Calculated properties

MgCdPo2 (R3m) by r²SCAN+rVV10 => energy of formation -0.51 eV/atom
CuSi$_{2}$N$_{3}$ (Cmc2$_{1}$) by r²SCAN, on the structure from HSE06, of the electrons alone, at long wavelengths => refractive index in r2SCAN 2.295, birefringence in r2SCAN 0.022